According to DFT-PBEsol, PtCu5 (P4/mmm) has a density of states within about 0.4 eV of the Fermi level of 0.397 states/eV per atom.
According to DFT-HSE06, Lu replacing Pt in Cr3Si-type Nb3Pt (substituted fraction x = 1/8) has a density of states within about 0.4 eV of the Fermi level of 0.736 states/eV per atom.
According to SOGGA, Co5InRhNi (Pm) has a density of states within about 0.4 eV of the Fermi level of 1.118 states/eV per atom, a spin polarisation near the Fermi level of -57.26 % and a largest spin moment on one atom of 1.726 μB.
According to r2SCAN+rVV10, Nb2PtSi2 (C2/m) has a density of states within about 0.4 eV of the Fermi level of 0.366 states/eV per atom.
According to DFT-HSE06, Ba2CuGa7 (P4mm) (remark: doubtful) has a density of states within about 0.4 eV of the Fermi level of 0.296 states/eV per atom.
According to DFT-HSE06, a neutral Hf-on-Zr antisite in Hf3Zr3PdSb2 (P31m) (27-atom cell) has a density of states within about 0.4 eV of the Fermi level of 0.465 states/eV per atom.
At the r2SCAN+rVV10 level, the neutral F vacancy (site 2 of 3) in AgRhF5 (C2/c) (supercell of 28 atoms) shows a density of states within about 0.4 eV of the Fermi level of 0.482 states/eV per atom, a spin polarisation near the Fermi level of -53.61 %, a net spin moment of the cell of 2.985 μB and a largest spin moment on one atom of 0.430 μB.
According to DFT-PBEsol, Li replacing Ga (11-fold site) in TiIrGa5 (P4/mmm) (substituted fraction x = 1/20) has a density of states within about 0.4 eV of the Fermi level of 0.384 states/eV per atom.
At the AM05 level, the neutral C vacancy in Ge4SiC (I-4m2) (supercell of 30 atoms) shows a density of states within about 0.4 eV of the Fermi level of 0.227 states/eV per atom.
At the DFT-HSE06 level, Cu7Si (Fm-3m) shows a density of states within about 0.4 eV of the Fermi level of 0.185 states/eV per atom.
At the r2SCAN+SOC level, Au replacing Ag in Ag3Te (Pm-3m) (substituted fraction x = 1/24) shows a density of states within about 0.4 eV of the Fermi level of 0.211 states/eV per atom.
At the r2SCAN+SOC level, the neutral C vacancy in Nb8CN3 (P-3m1) (supercell of 48 atoms) shows a density of states within about 0.4 eV of the Fermi level of 0.485 states/eV per atom.
At the DFT-r2SCAN level, a neutral Si vacancy (8-fold site) in Sr3Si5 (P31m) (48-atom cell) shows a density of states within about 0.4 eV of the Fermi level of 0.286 states/eV per atom.
According to DFT-HSE06, RhNiGe (F-43m) has a density of states within about 0.4 eV of the Fermi level of 0.350 states/eV per atom, a shear modulus (Hill average) of 60.15 GPa, a Young's modulus (Hill average) of 163.1 GPa, an elastic constant C11 of 287.1 GPa, an elastic constant C12 of 138.1 GPa and an elastic constant C44 of 52.11 GPa.
At the DFT-r2SCAN level, P substituting for C in TaMo3C2N2 (P-6m2) (1 in 8) shows a density of states within about 0.4 eV of the Fermi level of 0.243 states/eV per atom.
At the TPSS level, Ti8C5 (R-3m) shows a density of states within about 0.4 eV of the Fermi level of 0.504 states/eV per atom.
At the DFT-PBEsol level, Al replacing Ge in Heusler FeCo2Ge (substituted fraction x = 1/8) shows a density of states within about 0.4 eV of the Fermi level of 1.041 states/eV per atom, a spin polarisation near the Fermi level of -63.80 %, a net spin moment of the cell of 43.46 μB and a largest spin moment on one atom of 2.825 μB.
According to DFT (LDA), Se substituting for S (site 4 of 4) in TaSn3S8 (P-3m1) (1 in 24) has a density of states within about 0.4 eV of the Fermi level of 0.197 states/eV per atom.
According to DFT-r2SCAN, Cr replacing Mo (14-fold site) in Nb4Mo3Fe (Pmmm) (substituted fraction x = 1/12) has a density of states within about 0.4 eV of the Fermi level of 0.745 states/eV per atom, a spin polarisation near the Fermi level of 5.09 % and a largest spin moment on one atom of 2.167 μB.
At the r2SCAN+SOC level, Zr2MgTi5Ru4 (Imma) (widely separated impurity pair) shows a density of states within about 0.4 eV of the Fermi level of 0.694 states/eV per atom.
According to DFT-PBEsol, Zr substituting for Hf in Hf4Ir3Cu (I4/mmm) (25% Zr) has a density of states within about 0.4 eV of the Fermi level of 0.622 states/eV per atom.
At the DFT-r2SCAN level, Mn replacing Ir in TiIrCoAl (F-43m) (substituted fraction x = 1/8) (remark: doubtful) shows a density of states within about 0.4 eV of the Fermi level of 0.286 states/eV per atom, a spin polarisation near the Fermi level of 88.81 %, a net spin moment of the cell of 6 μB and a largest spin moment on one atom of 1.237 μB.
According to DFT-PBEsol, a neutral Ir-on-Co antisite (site 4 of 5) in IrCo5 (Cm) (36-atom cell) has a density of states within about 0.4 eV of the Fermi level of 1.149 states/eV per atom, a spin polarisation near the Fermi level of -14.20 %, a net spin moment of the cell of 46.35 μB and a largest spin moment on one atom of 1.780 μB.
According to mBEEF, La replacing Sc (site 1 of 2) in Sc4InSnC2 (P-6m2) (substituted fraction x = 1/16) has a density of states within about 0.4 eV of the Fermi level of 0.381 states/eV per atom.
According to DFT-HSE06, Pb replacing Al (site 3 of 4) in GaAl2N2P (P3m1) (substituted fraction x = 1/16) has a density of states within about 0.4 eV of the Fermi level of 0.065 states/eV per atom.
At the DFT-r2SCAN level, TiPd2 (I4/mmm) shows a density of states within about 0.4 eV of the Fermi level of 0.594 states/eV per atom.
At the AM05 level, Ta3AsP2 (P-6m2) shows a density of states within about 0.4 eV of the Fermi level of 0.199 states/eV per atom.
According to BEEF-vdW, Cd replacing Cu in YScAgCu (P4mm) (substituted fraction x = 1/8) has a density of states within about 0.4 eV of the Fermi level of 0.959 states/eV per atom.
According to DFT-PBEsol, neutral Zn on the Mn site in MnAuZn2 (I-4m2) (supercell of 32 atoms) has a density of states within about 0.4 eV of the Fermi level of 0.403 states/eV per atom, a spin polarisation near the Fermi level of -26.28 %, a net spin moment of the cell of 25.1 μB and a largest spin moment on one atom of 3.625 μB.
At the DFT-HSE06 level, Hf substituting for Nb in TaNbMo6 (P4/mmm) (1 in 4) shows a density of states within about 0.4 eV of the Fermi level of 0.439 states/eV per atom.
According to DFT (LDA), L12 VCo3 has a density of states within about 0.4 eV of the Fermi level of 1.059 states/eV per atom.
According to DFT-HSE06, alpha-tin (Fd-3m) has a density of states within about 0.4 eV of the Fermi level of 0.037 states/eV per atom.